When Cu2ReBr6 (P21/c) is calculated with hybrid DFT (HSE06), the calculated band gap is 1.82 eV.
When Mg6Zn5In2Sb2O18F2 (I-4) is calculated with hybrid DFT (HSE06), the calculated band gap is 3.37 eV.
We ran hybrid DFT (HSE06) on BaPtI (Pnma) and found that its calculated band gap is 0.00 eV.
When CaCu$_2$S$_2$ (P$\bar{3}$m1) is calculated with r2SCAN+rVV10, the calculated band gap is 1.64 eV.
We ran DFT (r2SCAN) on MnFe$_3$SiSe$_2$Cl$_2$ (P3m1) and found that its calculated band gap is 0.00 eV.
We ran hybrid DFT (HSE06) on Cs2InIrTe2Se2 (R-3m) and found that its calculated band gap is 1.21 eV.
When Tm$_2$YCo (Pnma) is calculated with DFT (r2SCAN) (remark: 4f levels left out), the calculated band gap is 0.00 eV.
We ran hybrid DFT (HSE06) on CuCrO$_4$ (copper(II) chromate) (Pnma) and found that its calculated band gap is 2.87 eV.
When ordered In$_{0.5}$Ga$_{1.5}$O$_3$ (P$\bar{1}$) is calculated with evGW0, the calculated band gap is 4.63 eV. As measured, In0.5Ga1.5O3 (alloy) has a band gap of 4.55 eV (film).
When Cs$_8$Zr$_4$Ti$_6$Si$_6$O$_{35}$Te (P1) is calculated with hybrid DFT (HSE06), the calculated band gap is 3.73 eV.
We ran hybrid DFT (HSE06) on Y$_2$O$_2$(SO$_4$) (yttrium oxysulfate) (C2/c) and found that its calculated band gap is 7.00 eV.
We ran DD-RSH-CAM with spin-orbit coupling on HgBeTe2 (I-42d) and found that its calculated band gap is 1.81 eV.
When Zn$_2$Be$_5$O$_7$ (C2) is calculated with DFT (r2SCAN), the calculated band gap is 4.75 eV.
We ran hybrid DFT (HSE06) on Mg$_2$Au$_3$NbO$_6$ (C2/m) and found that its calculated band gap is 1.56 eV.
We ran r2SCAN+rVV10 on Ti$_5$Fe$_2$Ru$_8$Sn$_2$Si$_3$ (C2/m) and found that its calculated band gap is 0.07 eV.
We ran hybrid DFT (HSE06) on BiAlO$_3$ (R$\bar{3}$) and found that its calculated band gap is 4.30 eV.
We ran DFT (r2SCAN) on Hf2Co (Fd-3m) and found that its calculated band gap is 0.00 eV. In the lab, it shows a band gap of 0 eV (E9_3, a metal, no gap).
We ran r2SCAN+rVV10 on MgF$_2$ (magnesium fluoride) (Pnma) and found that its calculated band gap is 7.76 eV. Measurements on MgF2 (P42/mnm) find a band gap of 12.0 eV.
We ran hybrid DFT (HSE06) on Zn$_2$Be$_3$Ge$_2$Si$_3$N$_{10}$ (Pmc2$_1$) and found that its calculated band gap is 4.45 eV.
We ran hybrid DFT (HSE06) on Ba2MnWO8 (I-4) and found that its calculated band gap is 1.91 eV.
We ran hybrid DFT (HSE06) on PbV2O7 (Pa-3) and found that its calculated band gap is 3.34 eV.
We ran HSE06+D3 on TlIn2O3(OH)3 (Pmn21) and found that its calculated band gap is 2.67 eV.
When CuGePS (Pca21) is calculated with hybrid DFT (HSE06), the calculated band gap is 1.36 eV.
When Y11Ta4TcO28 (P1) is calculated with DFT (r2SCAN), the calculated band gap is 1.69 eV.